{"formula": "nitrogen incorporated in place of oxygen in the amorphous InGaZnO₄ network", "case": "O site with Ga–O = 1.83 Å and In–O = 2.11, 2.18, 2.27 Å before defect formation", "xc": "DD-PBE0", "remark": "a learned potential made the glass; not checked against measurements, and a related check on crystals missed; one site in one model", "reaction energy of filling the O vacancy (negative if favourable) (from ½N2, charge 0 when empty and -1 when filled, Fermi level at the conduction band minimum) [eV]": -0.32, "reaction energy of filling the O vacancy (negative if favourable) (from ½N2, charge +2 when empty and -1 when filled, Fermi level at the conduction band minimum) [eV]": -1.72}